DFT results

Calculations on As substituting for Nb in beta-Nb2C [P-31m] (1 in 18) with HSE06 hybrid DFT yield a density of states N(E) averaged over approximately EF ± 0.4 eV of 0.334 states/eV per atom.
Calculations on Mo7Ti [R-3m, no. 166] with DFT (PBEsol) yield a density of states N(E) averaged over approximately EF ± 0.4 eV of 0.544 states/eV per atom.
Calculations on AgAl2Ti [P4/mmm, no. 123] with HSE06 hybrid DFT yield a density of states N(E) averaged over approximately EF ± 0.4 eV of 0.355 states/eV per atom.
Calculations on As3Sc4Se [Cmmm, no. 65] with HSE06 hybrid DFT yield a density of states N(E) averaged over approximately EF ± 0.4 eV of 0.212 states/eV per atom.